bilayer of WSiGeN4 (N-Si-N-W-N-Ge-N from the bottom) sliding from AbBcBbA BcCaCcB to AbBcBbA CaAbAaC stacking, site order: bottom to top, uppercase = anion; r2SCAN+rVV10 (remark: not checked against measurements); absolute vacuum-level offset across a lone WSiGeN4 layer on this lattice: 0.501 V; change in the electrostatic potential discontinuity, top-side minus bottom-side vacuum: -248.4 mV; out-of-plane 2D switchable polarisation (magnitude of ΔP_z/2): 1.100 pC/m; interlayer binding energy (in AbBcBbA CaAbAaC stacking): 27.89 meV/Å²; sliding barrier (out of AbBcBbA CaAbAaC stacking): 17.57 meV per unit cell; sliding barrier per area (out of AbBcBbA CaAbAaC stacking): 2.340 meV/Å²